First-principles data

[r2SCAN] hexagonal Na6ZnO4 (space group P6_3mc, No. 186): calculated smallest direct band-gap energy E_g,dir = 2.21 eV